First-principles data

[DFT (r2SCAN)] Aurivillius-phase calcium bismuth tantalate [Cmc2_1], (110) face: surface energy σ = 1.1 J/m2
[DFT (r2SCAN)] BaSn2Bi [Cm]: formation energy from the elements = -0.5 eV atom⁻¹